[PET-OMat-S (machine-learned potential)] Na3OCl [Pm-3m], S substituting for Cl, 1 in 8: energy of substitution = 1.9 eV
[DFT-PBE] ordered Mg₀.₅Zn₀.₅S₀.₅Se₀.₅ (112̄0) [P3m1], t_film = 12.1 Å: surface energy = 0.3 J/m²
[DFT (LDA)] AlN [F-43m], (110) surface, 4.6 Å film: mean distance to the closest neighbouring atom = 1.807 Å, geometric slab thickness excluding atomic radii = 3.055 Å, shortest interatomic contact = 1.775 Å
[DFT-PBE] Sb₂SeTe₂ [Cm] (remark: doubtful: the gap is so narrow that the bands may be inverted): direction-averaged hole mass mh (harmonic mean) = 0.574 m_0
[DFT-PBE] Sr₂TiSnO₆ (1 0 0) [I4/m], t_film = 5.7 Å: calculated electronic band gap = 2.9 eV
[DFT-PBE] TaCo₂Cu (112̄0) [P3m1], t_film = 8.0 Å (remark: doubtful: it includes the strain energy of another functional's geometry): surface energy = 1.9 J/m²
[PBE+D3(BJ)] Bi₃SbTe₆ [Cm], sheet, 2 ML (remark: doubtful): CBM depth below vacuum = 4.4 eV
[PET-OMat-S (machine-learned potential)] VSe₂ [P3̄m1] (remark: not the ground state; doubtful: it includes the strain energy of another functional's geometry): heat of formation = -0.7 eV/atom
[DFT-HSE06] InSb, (110) film, t ≈ 9 Å, outermost Sb atoms replaced with As: ionization potential (IP) = 5.1 eV
[DFT-PBE] TaSbO₅ [Pm], Zr at the Sb position (Zr(Sb)), 1 out of 4 (remark: doubtful): M_tot per cell = 0.305 μ_B, largest on-site spin moment = 0.029 μ_B
[WC] Ba2YNbO6 [Fm-3m], (110) surface, 8.9 Å film (remark: doubtful: it includes the strain energy of another functional's geometry): surface energy = 1.4 J/m²
[DFT-PBEsol] Fe₃Ni [Cmmm]: volume = 11 Å³ per atom
[DFT-PBEsol] BeTeO₄ [I4̄], B at the Be position (B(Be)), 1 out of 5: energy of substitution = 0.9 eV
[PET-MAD-S 1.6+D3(BJ) (machine-learned potential)] Cs₄HFI₂ [Cmmm]: isotropic shear modulus μ (Hill approximation) = 6.57 GPa, E_Hill = 16.66 GPa, ω_max(Γ) of the simulation cell = 646.4 1/cm
[DFT-PBE] LuNi₄Sn [F4̄3m]: density of electronic states g(E) within roughly 0.4 eV on either side of the Fermi level = 0.921 states/eV per atom
[PBEsol0] ordered Al₀.₅Ga₀.₅P₀.₇₅As₀.₂₅ [Amm2] (remark: doubtful: it includes the strain energy of another functional's geometry): E_mix (ref. Ga₄P₃As and Al₄P₃As, both Amm2) = 3.376 meV per atom